DFT results

B2 AlRu(110) surface, 10.5 Å film by DFT-PBE -> average DOS within approximately ±0.2 eV of the Fermi level 0.992 states/eV per atom
Al₄CuRh(100) surface in No. 97, 12.1 Å film by DFT (LDA) -> average DOS within approximately ±0.2 eV of the Fermi level 0.443 states/eV per atom
rutile O₂V(100) surface, 6.8 Å film by PW91 -> average DOS within approximately ±0.2 eV of the Fermi level 0.375 states/eV per atom, spin polarisation near the Fermi level 97.85 %, maximum local spin moment 1.456 μB
ordered MgS₀.₈Te₀.₂ in No. 166 by DFT-PBE -> average DOS within approximately ±0.2 eV of the Fermi level 0.038 states/eV per atom